{"formula": "corundum-type gallium oxide", "case": "Mg_Ga center, net charge +1 e", "xc": "DFT-PBEsol", "distance from Mg to O (the nearest O) [Å]": 1.91, "stretching force constant between Mg and O (the nearest O) [eV/Å²]": 8.8, "distance from Mg to O (the 2nd nearest O) [Å]": 1.97, "stretching force constant between Mg and O (the 2nd nearest O) [eV/Å²]": 7.2, "distance from Mg to O (the 3rd nearest O) [Å]": 1.99, "stretching force constant between Mg and O (the 3rd nearest O) [eV/Å²]": 5.4}
{"formula": "monoclinic hafnium oxide", "sg": "No. 14", "case": "Mg_Hf center, charge state +1, 1 unpaired electron", "xc": "DFT-PBEsol", "distance from Mg to O (the nearest O) [Å]": 2.03, "distance from Mg to O (the 2nd to 3rd nearest O) [Å]": 2.04, "distance from Mg to O (the 4th nearest O) [Å]": 2.07, "distance from Mg to O (the 5th nearest O) [Å]": 2.15, "distance from Mg to O (the 6th nearest O) [Å]": 2.22, "distance from Mg to O (the 7th nearest O) [Å]": 2.41}